Simulation summary

trigonal MoN3TaW in P3, Sb dopant on a Mo site, 1 in 6 by r2SCAN (remark: doubtful) → substitution energy 3.65 eV
monoclinic As5Ga2In6Sb3 in Pm, Te dopant on an As site (site 3 of 5), 1 in 10 by r2SCAN+D3(BJ)-ATM+SOC → substitution energy 0.40 eV
Ca2VN3 in Cmc21, Mo substituting for V, 1 in 6 by r2SCAN+rVV10 → substitution energy 1.94 eV
ilmenite-type zinc metagermanate in R-3, Mn dopant on a Ge site, 1 in 8 by r2SCAN+rVV10 → substitution energy -0.65 eV
BaCu2SnSe4 in Ama2, Ga substituting for Sn, 1 in 4 by MACE-MPA-0 (machine-learned potential) → substitution energy -0.53 eV
delta-Al3Ni2, Cu dopant on an Al site (6-fold site), 1 in 18 by HSE06 (remark: doubtful) → substitution energy 1.87 eV
ZrTe in P-6m2, Cd substituting for Zr, 1 in 18 by r2SCAN → substitution energy 2.81 eV
tetragonal Cu4Ni2Sc in I4/mmm, Lu dopant on a Sc site, 1 in 4 by r2SCAN+SOC → substitution energy -0.13 eV